First-principles data

rhodium in Fm3̄m, cubic, randomly distributed substitutional Hf on Rh sites, concentration of 2.9 per 100 host sites; GGA-PBEsol; d_min(Hf–Hf) 2.94 Å; smallest separation between any hafnium atom and its nearest rhodium neighbour 2.60 Å; d_min(Rh–Rh) 2.59 Å